{"formula": "HfZr2CN2", "sg": "P3m1", "case": "neutral Hf-on-Zr antisite (next to 6 N), 24-atom cell, from the pure elements", "xc": "DFT (PBE)", "defect formation enthalpy ΔHf [eV]": -0.01}
{"formula": "LaBiAl2O6", "sg": "I-42m", "case": "neutral La vacancy, 40-atom cell, from the pure elements", "xc": "DFT (PBEsol)", "defect formation enthalpy ΔHf [eV]": 12.59}
{"formula": "Ge5Si3", "sg": "P3m1", "case": "neutral Ge_{Si} (site 2 of 3), Ge-rich limit, 32-atom supercell", "xc": "DFT (PBEsol)", "defect formation enthalpy ΔHf [eV]": 0.08}
{"formula": "In4AsPO10", "sg": "P1", "case": "neutral V_{O} (site 5 of 10), 32 atoms per supercell, pure elements as reference", "xc": "r²SCAN+D4", "defect formation enthalpy ΔHf [eV]": 2.81}
{"formula": "NaInSe2", "sg": "R-3m", "case": "neutral H_{i}, 28 atoms per supercell, pure elements as reference", "xc": "PET-OMat-S (machine-learned potential)", "defect formation enthalpy ΔHf [eV]": 0.85}
{"formula": "In3Ga2PAs4", "sg": "Cm", "case": "neutral V_{As} (next to 3 Ga and 1 In), 30 atoms per supercell, pure elements as reference", "xc": "PBE+D3", "remark": "doubtful: it includes the strain energy of another functional's geometry", "defect formation enthalpy ΔHf [eV]": 2.72}
{"formula": "MgY2", "sg": "R32", "case": "neutral V_{Mg}, Y-rich limit, 24-atom supercell", "xc": "PET-OMat-S (machine-learned potential)", "defect formation enthalpy ΔHf [eV]": 1.46}
{"formula": "HfZr3O8", "sg": "Pmm2", "case": "neutral V_{O} (site 5 of 6), 24 atoms per supercell, pure elements as reference", "xc": "DFT (PBEsol)", "remark": "doubtful: it includes the strain energy of another functional's geometry", "defect formation enthalpy ΔHf [eV]": 6.16}